Computed values

r2SCAN+rVV10 run on YNI (C2/m, No. 12) finished: magnetic moment = 0.00 μB/atom